{"compound": "AgCd3Hf3F20", "space_group": "P6_3/m", "method": "r²SCAN shifted to the HSE06 gap", "Abbe number": 3.7}
{"compound": "C12H14N2O3", "space_group": "P-1", "method": "r²SCAN+rVV10 shifted to the HSE06 gap", "Abbe number": 3.4}
{"compound": "C12N2F10", "space_group": "C2/c", "method": "r²SCAN+rVV10 shifted to the HSE06 gap", "Abbe number": 5.5}
{"compound": "C8H16Au2N8Pt", "space_group": "P-1", "method": "r²SCAN+rVV10 shifted to the HSE06 gap", "Abbe number": 5.3}
{"compound": "C12H12ClN3O5", "space_group": "P-1", "method": "r²SCAN+rVV10 shifted to the HSE06 gap", "Abbe number": 4.6}
{"compound": "CsCl4F", "space_group": "C2/m", "method": "r²SCAN+rVV10 shifted to the HSE06 gap", "Abbe number": 18}
{"compound": "C14H14O5", "space_group": "P-1", "method": "r²SCAN+rVV10 shifted to the HSE06 gap", "Abbe number": 4.8}
{"compound": "C8H9N3O", "space_group": "P-1", "method": "r²SCAN+rVV10 shifted to the HSE06 gap", "Abbe number": 8.0}
{"compound": "CsF2", "space_group": "I4/mmm", "method": "r²SCAN shifted to the HSE06 gap", "Abbe number": 27}
{"compound": "C18H16B2F8N4", "space_group": "P-1", "method": "r²SCAN+rVV10 shifted to the HSE06 gap", "Abbe number": 5.1}
{"compound": "C7H14N4OS", "space_group": "P-1", "method": "r²SCAN+rVV10 shifted to the HSE06 gap", "Abbe number": 12}
{"compound": "C13H15ClO", "space_group": "P-1", "method": "r²SCAN+rVV10 shifted to the HSE06 gap", "Abbe number": 13}